crystal  case  theory  remark  heat of reaction ΔH at 298 K [kJ/mol]
gas-phase reaction NH3 + cyclo[OSiH2OSiH2OSiH2OSiH2] → NH2SiH2OSiH2OSiH2OSiH2OH  second reactant: a molecular model of a siloxane ring of four Si; surface modeled: silica  PBE0-D3(BJ)//ωB97X-D3(BJ)  not checked against measurements  34.6
metathesis reaction RhCl(PF3)2 + Al(CH3)3 → Rh(CH3)(PF3)2 + Al(CH3)2Cl in the gas phase  -  PBE0-D3(BJ)//ωB97X-D3(BJ)  not checked against measurements  -41.6
the gas-phase oxidative addition IrH(CO)3 + SiH4 → IrH2(SiH3)(CO)3  -  PW6B95-D3(BJ)//ωB97X-D3(BJ)  the same calculation in ωB97M-V missed its lab check on transition metals' reaction enthalpies  -96.4
MoI<sub>4</sub> + SiH<sub>3</sub> → MoI<sub>3</sub> + SiH<sub>3</sub>I (abstraction, gas phase)  -  r²SCAN-D4//ωB97X-D3(BJ)  the same calculation in ωB97M-V missed its lab check on transition metals' reaction enthalpies  -63.8